| Crystal | Space group | Case | Theory | Result |
|---|---|---|---|---|
| HgC2S2O6F6 | #148 | - | HSE06+D3 | magnetic moment per atom 0.00 μ_B/atom |
| La7Ag8GaO16 | Cm | - | B3LYP | mass per unit volume 5.80 g/cm³; energy relative to the most stable decomposition products 65 meV per atom |
| L21 ScPd2Ga | - | - | r2SCAN meta-GGA | magnetic moment per atom 0.00 μ_B/atom |
| CrB-type NdPt | - | - | r2SCAN meta-GGA | shear modulus μ 32 GPa; Young's modulus of elasticity 86 GPa |
| Zr4CuO2 | #63 | - | DFT (PBEsol) | weighted surface energy of the Wulff shape 1.82 J/m²; percentage area of the main crystallographic form in the equilibrium habit 21 %; degree of flatness of the equilibrium particle shape 1.034; elongation of the equilibrium crystal shape 1; degree of sphericity of the equilibrium crystal habit 0.95; formation energy of a 5 nm nanoparticle -1.452 eV/atom |
| lanthanum borate | #62 | ion: O, by: vacancy, directions: 3 | r²SCAN (on a learned potential's structures, which DFT didn't relax again where its forces were small, with any size correction from that potential's own relaxations) | oxygen vacancy migration energy for three-dimensional diffusion 1.43 eV |
| trigonal Na3InCl6 | #163 | - | HSE06 hybrid DFT | average volume per atom 26.2 Å³/atom |
| Ba3Ca2Si2N6 | #15 | - | derived from a search for surface states (r²SCAN) | semi-local surface gap normalised to the bulk value, E_g,surf/E_g,bulk 50 % |